DFT results

Calculations on BaSr$_{2}$O$_{3}$ (P$\bar{3}$m1) with DFT-HSE06 yield a calculated band gap of 4.2 eV.
With DFT-r2SCAN, we obtain for Y$_{5}$Cd$_{4}$Al (P4/mmm) a heat of formation of -0.4 eV per atom.
Calculations on CuHgSeI (Pna2$_{1}$) with r²SCAN+rVV10 yield a bulk modulus B$_{0}$ of 35 GPa.
With DFT-r2SCAN, we obtain for a (101) slab of CuV$_{2}$O$_{6}$ (P$\bar{1}$) a surface energy per unit area of 0.4 J/m^2.
With DFT-r2SCAN, we obtain for VW$_{2}$MnB$_{4}$ (Pmm2) a maximum local moment m$_{max}$ of 2.57 μB, a magnetisation μ$_{0M}$ of 0.41 T, an abs((N_↑ − N_↓)/(N_↑ + N_↓)) at E$_{F}$ of 8 % and an energy of the lowest non-ferromagnetic order relative to the ferromagnetic state of 6 meV per magnetic atom.
Calculations on a (05$\bar{5}$4) slab of CsBaBr$_{3}$ (R3c) with r²SCAN+rVV10 yield a surface energy per unit area of 0.3 J/m^2.
Calculations on Tl$_{4}$SiS$_{4}$ (Cc) with r²SCAN+rVV10 yield a heat of formation of -0.6 eV per atom.
Calculations on pyrite-type MgTe$_{2}$ (Pa$\bar{3}$) with G0W0 with spin-orbit coupling yield a calculated band gap of 2.1 eV.
Calculations on Ba5Bi3O11 (Amm2) with DFT-r2SCAN yield a maximum local moment m$_{max}$ of 0.16 μB, a magnetisation μ$_{0M}$ of 0.00 T, an abs((N_↑ − N_↓)/(N_↑ + N_↓)) at E$_{F}$ of 0.00 % and an energy of the lowest non-ferromagnetic order relative to the ferromagnetic state of -7 meV per magnetic atom.
With DFT-HSE06, we obtain for Ag$_{2}$CdZn$_{3}$Ga$_{2}$S$_{8}$ (P1) a calculated lowest direct bandgap of 2.71 eV.
With DFT-r2SCAN, we obtain for zincblende MgTe a volumetric mass density of 3.73 g/cm³, a formation energy with respect to competing phases of -525 meV/atom and an atomisation energy per atom of 3.05 eV per atom. Experimentally, MgTe (phase not stated) has a cohesive energy of 571 kJ/mol (heats of formation). Experimentally, MgTe (wurtzite, P63mc) has a density of 3.86 g/cm³ (calculated (X-ray) density).
Calculations on GdSbTe3 (R3m) (temperature: 300) with Boltzmann equation in PET-OMat, on a structure that the potential relaxed and DFT didn't yield a mean relative phonon linewidth at 300 K (BTE, machine-learning potential) of 1.65 %, a ratio of coherences' conductivity κ$_{C}$ to total lattice thermal conductivity at 300 K (Boltzmann equation, machine-learned force field) of 3.13 %, a relative weight of the four-phonon channel in the scattering of phonons that carry heat, from MLIP-based Boltzmann transport at 300 K of 9.8 % and a phonon mean free path at 50% cumulative lattice thermal conductivity at 300 K (BTE, machine-learning potential) of 29.7 nm.
Calculations on TaVW (Imma) with r²SCAN+rVV10 yield a heat of formation of -0.1 eV per atom.
With DFT-HSE06, we obtain for TiGeO4 (Cmmm) (temperature: 300) a HSE06 BTE lattice thermal conductivity κ$_{L}$ in the best-conducting direction at 300 K of 26.81 W m⁻¹ K⁻¹, an isotopically pure mean κ$_{L}$ at 300 K (HSE06, BTE) of 19.34 W m⁻¹ K⁻¹, a HSE06-BTE ratio of four-phonon to total scattering for heat-conducting modes at T = 300 K of 6.9 %, a Λ at κ$_{cum}$/κ$_{L}$ = 0.5 (HSE06 phonon BTE, 300 K) of 25.2 nm, a κ$_{L}$ along a at 300 K (HSE06, BTE) of 14.19 W m⁻¹ K⁻¹ and a HSE06 phonon thermal conductivity in the b direction at 300 K from Boltzmann transport theory of 16.13 W m⁻¹ K⁻¹.
With HSE06+D3, we obtain for KInSe$_{2}$ (I$\bar{4}$2d) a HSE06 maximum zone-center phonon frequency without the non-analytical term correction of 241 1/cm, an absolute Raman efficiency of the dominant line above 50 cm⁻¹ at the HSE06 level of 583.1 10⁻⁹ per cm and steradian, a fraction of the total integrated Raman intensity in the strongest peak (HSE06) of 55 %, a HSE06 Raman efficiency summed over all non-longitudinal modes above 50 cm⁻¹ of 1055.1 10⁻⁹ per cm and steradian and a wavenumber of the most intense Raman band calculated with HSE06 of 155 1/cm.
Calculations on a (11$\bar{2}$1) slab of W$_{5}$N$_{6}$ (P6$_{3}$/mcm) with DFT-r2SCAN yield a surface energy per unit area of 2.8 J/m^2.